Simulation summary

C4HN5 [P21/c] by r2SCAN+rVV10 → mean Bader basin volume (C) 9.0 Å³, mean Bader basin volume (H) 2.2 Å³, mean Bader basin volume (N) 16.3 Å³